{"compound": "Cu3Mo2O10H2", "space_group": "P-1, #2", "method": "DFT-r2SCAN", "gap slope with pressure [meV/GPa]": -28.5, "calculated gap slope with log volume [eV]": 1.04, "calculated least direct gap slope with log volume [eV]": 1.04, "log moment slope with log volume": -0.02, "hydrostatic bulk modulus [GPa]": 36.5}
{"compound": "C2H5KN3O4PS", "space_group": "P-1, #2", "method": "r²SCAN+rVV10", "gap slope with pressure [meV/GPa]": -77.2, "calculated gap slope with log volume [eV]": 1.37, "calculated least direct gap slope with log volume [eV]": 1.44, "hydrostatic bulk modulus [GPa]": 17.7}